At the r2SCAN level, Ca2ZrPd9 (space group P4/mmm) shows an imaginary dielectric function ε2 (interband only) at 3 eV of 13 and an imaginary dielectric function ε2 (interband only) at 5 eV of 7.1. At the r2SCAN level, Mn6FeCo (space group #123) shows an imaginary dielectric function ε2 (interband only) at 0.5 eV of 24, an imaginary dielectric function ε2 (interband only) at 0.75 eV of 35, an imaginary dielectric function ε2 (interband only) at 1 eV of 40, an imaginary dielectric function ε2 (interband only) at 1.25 eV of 38, an imaginary dielectric function ε2 (interband only) at 1.5 eV of 33 and an imaginary dielectric function ε2 (interband only) at 2 eV of 28. According to r2SCAN, Ba2Mg4Sn3Sb (space group #115) has an imaginary dielectric function ε2 (interband only) at 3 eV of 19 and an imaginary dielectric function ε2 (interband only) at 5 eV of 5.2. At the r2SCAN level, MgNiSn2 (space group #63) shows an imaginary dielectric function ε2 (interband only) at 3 eV of 19 and an imaginary dielectric function ε2 (interband only) at 5 eV of 7.2. At the r2SCAN level, W2IrPt (space group #25) shows an imaginary dielectric function ε2 (interband only) at 3 eV of 28 and an imaginary dielectric function ε2 (interband only) at 5 eV of 17. According to r2SCAN, Ca2Pt2InSn3 (space group #8) has an imaginary dielectric function ε2 (interband only) at 0.5 eV of 38, an imaginary dielectric function ε2 (interband only) at 0.75 eV of 29, an imaginary dielectric function ε2 (interband only) at 1 eV of 26, an imaginary dielectric function ε2 (interband only) at 1.25 eV of 22, an imaginary dielectric function ε2 (interband only) at 1.5 eV of 19 and an imaginary dielectric function ε2 (interband only) at 2 eV of 19. According to r2SCAN, TiMnRuGe (space group #119) has an imaginary dielectric function ε2 (interband only) at 3 eV of 22 and an imaginary dielectric function ε2 (interband only) at 5 eV of 12. At the r2SCAN+rVV10 level, ordered In2.5Ga0.5Bi (space group #55) shows an imaginary dielectric function ε2 (interband only) at 0.5 eV of 208, an imaginary dielectric function ε2 (interband only) at 0.75 eV of 113, an imaginary dielectric function ε2 (interband only) at 1 eV of 82, an imaginary dielectric function ε2 (interband only) at 1.25 eV of 68, an imaginary dielectric function ε2 (interband only) at 1.5 eV of 51 and an imaginary dielectric function ε2 (interband only) at 2 eV of 27. At the r2SCAN level, RhCu2Au (space group #123) shows an imaginary dielectric function ε2 (interband only) at 0.5 eV of 72, an imaginary dielectric function ε2 (interband only) at 0.75 eV of 49, an imaginary dielectric function ε2 (interband only) at 1 eV of 41, an imaginary dielectric function ε2 (interband only) at 1.25 eV of 42, an imaginary dielectric function ε2 (interband only) at 1.5 eV of 33 and an imaginary dielectric function ε2 (interband only) at 2 eV of 24. According to r2SCAN, Y2AgAl8 (space group #123) has an imaginary dielectric function ε2 (interband only) at 0.5 eV of 53, an imaginary dielectric function ε2 (interband only) at 0.75 eV of 41, an imaginary dielectric function ε2 (interband only) at 1 eV of 27, an imaginary dielectric function ε2 (interband only) at 1.25 eV of 21, an imaginary dielectric function ε2 (interband only) at 1.5 eV of 25 and an imaginary dielectric function ε2 (interband only) at 2 eV of 27. At the r2SCAN level, MgZn6Ga (space group #25) shows an imaginary dielectric function ε2 (interband only) at 0.5 eV of 124, an imaginary dielectric function ε2 (interband only) at 0.75 eV of 68, an imaginary dielectric function ε2 (interband only) at 1 eV of 50, an imaginary dielectric function ε2 (interband only) at 1.25 eV of 51, an imaginary dielectric function ε2 (interband only) at 1.5 eV of 47 and an imaginary dielectric function ε2 (interband only) at 2 eV of 30. At the r2SCAN level, Mg2Ir2Ga (space group Immm) shows an imaginary dielectric function ε2 (interband only) at 3 eV of 9.0 and an imaginary dielectric function ε2 (interband only) at 5 eV of 10. At the r2SCAN level, Sc4Mg3In2 (space group #164) shows an imaginary dielectric function ε2 (interband only) at 3 eV of 9.5 and an imaginary dielectric function ε2 (interband only) at 5 eV of 12. According to r2SCAN, Ca3Ni4Al2 (space group C2/m) has an imaginary dielectric function ε2 (interband only) at 0.5 eV of 71, an imaginary dielectric function ε2 (interband only) at 0.75 eV of 37, an imaginary dielectric function ε2 (interband only) at 1 eV of 19, an imaginary dielectric function ε2 (interband only) at 1.25 eV of 15, an imaginary dielectric function ε2 (interband only) at 1.5 eV of 16 and an imaginary dielectric function ε2 (interband only) at 2 eV of 13. According to r2SCAN, Sr3Pt8Ga (space group #160) has an imaginary dielectric function ε2 (interband only) at 0.5 eV of 58, an imaginary dielectric function ε2 (interband only) at 0.75 eV of 33, an imaginary dielectric function ε2 (interband only) at 1 eV of 25, an imaginary dielectric function ε2 (interband only) at 1.25 eV of 28, an imaginary dielectric function ε2 (interband only) at 1.5 eV of 24 and an imaginary dielectric function ε2 (interband only) at 2 eV of 22. At the r2SCAN level, Hf10Ga6C (space group #162) shows an imaginary dielectric function ε2 (interband only) at 0.5 eV of 45, an imaginary dielectric function ε2 (interband only) at 0.75 eV of 43, an imaginary dielectric function ε2 (interband only) at 1 eV of 33, an imaginary dielectric function ε2 (interband only) at 1.25 eV of 23, an imaginary dielectric function ε2 (interband only) at 1.5 eV of 22 and an imaginary dielectric function ε2 (interband only) at 2 eV of 18. According to r2SCAN+rVV10, CaZr4Se8 (space group R-3m) has an imaginary dielectric function ε2 (interband only) at 0.5 eV of 4.1, an imaginary dielectric function ε2 (interband only) at 0.75 eV of 0.62, an imaginary dielectric function ε2 (interband only) at 1 eV of 0.16, an imaginary dielectric function ε2 (interband only) at 1.25 eV of 0.07, an imaginary dielectric function ε2 (interband only) at 1.5 eV of 0.10 and an imaginary dielectric function ε2 (interband only) at 2 eV of 6.1. At the r2SCAN level, MgNb4Pt5 (space group P4/mmm) shows an imaginary dielectric function ε2 (interband only) at 0.5 eV of 63, an imaginary dielectric function ε2 (interband only) at 0.75 eV of 44, an imaginary dielectric function ε2 (interband only) at 1 eV of 43, an imaginary dielectric function ε2 (interband only) at 1.25 eV of 43, an imaginary dielectric function ε2 (interband only) at 1.5 eV of 40 and an imaginary dielectric function ε2 (interband only) at 2 eV of 27. At the r2SCAN level, CaAl5 (space group #191) shows an imaginary dielectric function ε2 (interband only) at 3 eV of 12 and an imaginary dielectric function ε2 (interband only) at 5 eV of 3.4. At the r2SCAN level, ScNi4As2 (space group #136) shows an imaginary dielectric function ε2 (interband only) at 3 eV of 11 and an imaginary dielectric function ε2 (interband only) at 5 eV of 7.8. According to r2SCAN, ZnGaAl2 (space group #194) has an imaginary dielectric function ε2 (interband only) at 3 eV of 6.7 and an imaginary dielectric function ε2 (interband only) at 5 eV of 1.3. According to r2SCAN, Mg4Ag (space group I4/mmm) has an imaginary dielectric function ε2 (interband only) at 3 eV of 2.9 and an imaginary dielectric function ε2 (interband only) at 5 eV of 0.82. At the r2SCAN level, Y2CuIn (space group #123) shows an imaginary dielectric function ε2 (interband only) at 0.5 eV of 24, an imaginary dielectric function ε2 (interband only) at 0.75 eV of 16, an imaginary dielectric function ε2 (interband only) at 1 eV of 16, an imaginary dielectric function ε2 (interband only) at 1.25 eV of 21, an imaginary dielectric function ε2 (interband only) at 1.5 eV of 21 and an imaginary dielectric function ε2 (interband only) at 2 eV of 17. According to r2SCAN, MgAg2In (space group P4/mmm) has an imaginary dielectric function ε2 (interband only) at 0.5 eV of 80, an imaginary dielectric function ε2 (interband only) at 0.75 eV of 44, an imaginary dielectric function ε2 (interband only) at 1 eV of 45, an imaginary dielectric function ε2 (interband only) at 1.25 eV of 24, an imaginary dielectric function ε2 (interband only) at 1.5 eV of 19 and an imaginary dielectric function ε2 (interband only) at 2 eV of 23.